Calculated properties

formula; space group; case; theory; remark; result
Sb4Se2STe3; Cm, no. 8; +1.5% biaxial strain in the (010) plane; PBEsol; -; "strain energy 1.992 meV per atom; average in-plane stress (tensile positive) 0.777 GPa"
Zn4MgSeTe4; Imm2, no. 44; -1.2% uniaxial strain along [001]; PBE; -; "unit-cell parameter a 4.373 Å; cell length b 4.375 Å; c-axis length 30.43 Å; mass per unit volume 4.992 g/cm^3; mean NN distance 2.643 Å; smallest first-neighbour distance of magnesium 2.777 Å"
VGaSr2N4; P4mm, no. 99; -; PET-OMat-S (machine-learned potential); -; lowest zone-center optical phonon frequency (negative if imaginary) -217.6 cm^-1
Mg4Sn2SiGeN8; P1; -; SevenNet-l3i5 (machine-learned potential); -; mean atomic volume 12.9 Å³ per atom
PbGe2SnTe5; P3m1, no. 156; at 2 GPa; rev-vdW-DF2; doubtful; DOS within ~0.2 eV of EF 0.484 states/eV per atom
rutile NbO2; P42/mnm; -; vdW-DF2; -; DOS within ~0.2 eV of EF 0.618 states/eV per atom
Hg3CuS4; Pmm2, no. 25; -1% biaxial strain in the (010) plane; PBEsol; -; "first-shell S bond distance (max.) 2.554 Å; perpendicular strain ε⊥ along the (010) normal 1.022 %"
TaWN2; P3m1; +2% biaxial strain in the (11-20) plane; PBE; -; perpendicular strain ε⊥ along the (11-20) normal -2.916 %